Within r²SCAN molecular dynamics, the recoil ejection of SiF from the surface of β-Si3N4(0001) with 6.0 NH2 and 6.0 NH per nm², then modified (NH2 replaced by F: 0.7 per nm²) (single 21.81 eV recoil event, entire SiF fragment knocked perpendicularly away from the surface, initially held by 3 Si–N bonds with its Si atom 2.32 Å lower than the highest atom, lateral cell area 1.50 nm², 0 K) is found to have a local moment μ(SiF) (within atomic spheres, t = 62.81 fs) of 0.01 μ_B, a local moment μ(SiF) (within atomic spheres, t = 82.31 fs) of 0.13 μ_B, a local moment μ(SiF) (within atomic spheres, t = 110.78 fs) of 0.30 μ_B and a local moment μ(SiF) (within atomic spheres, t = 145.65 fs) of 0.28 μ_B.
The recoil ejection of SiF from the surface of siloxane-reconstructed bare α-quartz SiO2(0001) after addition of HF at 0.7 nm⁻² (single 23.94 eV recoil event, entire SiF fragment knocked perpendicularly away from the surface, initially held by 3 Si–O bonds with its Si atom 1.52 Å lower than the highest atom, lateral cell area 1.44 nm², 0 K) was studied in r²SCAN molecular dynamics, where its local moment μ(SiF) (within atomic spheres, t = 5.48 fs) equals 0.00 μ_B, its local moment μ(SiF) (within atomic spheres, t = 11.2 fs) equals 0.00 μ_B, its local moment μ(SiF) (within atomic spheres, t = 18.69 fs) equals 0.38 μ_B, its local moment μ(SiF) (within atomic spheres, t = 27.58 fs) equals 0.04 μ_B, its local moment μ(SiF) (within atomic spheres, t = 36.5 fs) equals 0.01 μ_B and its local moment μ(SiF) (within atomic spheres, t = 48.49 fs) equals 0.01 μ_B.